Formula & System & Method & Remark & Result \\
\hline
EtNH2 adsorbed on bare C54-TiSi2(001) & intact molecule, surface coverage 0.64 nm^-2 & rev-vdW-DF2 & the thin slab distorts; the surface is metastable, as it has a lower form & shortest bond length between an N atom of the adsorbate and an Ti atom of the surface 2.25 angstrom \\
Hf(NEt2)4 adsorbed on TiN(111), with a full layer of O in the places of the next N & intact molecule, surface coverage 0.68 nm^-2 & r2SCAN+rVV10 & an idealized termination; a bond of the surface opens & shortest bond length between an N atom of the adsorbate and an Ti atom of the surface 2.03 angstrom; largest-magnitude change in Hf-N bond length on adsorption (signed) 0.220 angstrom; largest-magnitude change in C-N bond length on adsorption (signed) 0.065 angstrom; largest-magnitude change in C-H bond length on adsorption (signed) -0.014 angstrom \\